[LAK on r²SCAN geometries] underdense amorphous InGaZnO4 of density 4.75 g/cm³, O atom (bonded to 2 In and 2 Zn; 2.51 Å from the defect) at an O vacancy holding two H (charge +2; as one H on metal and a hydroxyl; the missing O was bonded to 1 In and 3 Zn; nearest metals Zn at 1.9 Å, In at 1.9 Å, Zn at 2.0 Å, Zn at 3.1 Å and Zn at 3.2 Å) (remark: such values missed their lab check; a learned potential made the glass): nuclear quadrupole coupling constant C_Q of ¹⁷O = -2.12 MHz